First-principles data

We ran LAK on r²SCAN geometries on an In atom (bonded to 6 O; 2.72 Å from the defect) at interstitial H (charge +1; as a hydroxyl; nearest metals In at 2.7 Å, In at 2.7 Å, Ga at 2.9 Å, In at 3.6 Å and Ga at 4.0 Å) in InGaZnO4 (amorphous, low density, 5.53 g/cm³) (remark: such values missed their lab check, which had only other elements; a learned potential made the glass) and found that its quadrupole coupling C_Q of ¹¹⁵In is 214 MHz.